DFT results

Crystal & Symmetry & Theory & Magnetic moment [μB/atom] \\
\hline
orthorhombic mercury(II) hydroxide fluoride & Pmn2₁, no. 31 & optB86b-vdW & 0.00 \\
tetragonal Li₄Ru & I4/m, no. 87 & DFT-r2SCAN & 0.00 \\
rhombohedral PbZrI₆ & R3, no. 146 & rev-vdW-DF2 & 0.00 \\
trigonal NaLaMgH₆ & P3m1, no. 156 & DFT-r2SCAN & 0.00 \\
orthorhombic SnGeS₃ & Ima2, no. 46 & r²SCAN+rVV10 & 0.00 \\
cubic Th₃CdN & Pm-3m, no. 221 & DFT-PBEsol & 0.00 \\
triclinic Ba₂UO₂F₆ & P-1, no. 2 & DFT-r2SCAN & 0.00 \\
Ba2AuH2 & I4/mmm & DFT-r2SCAN & 0.00 \\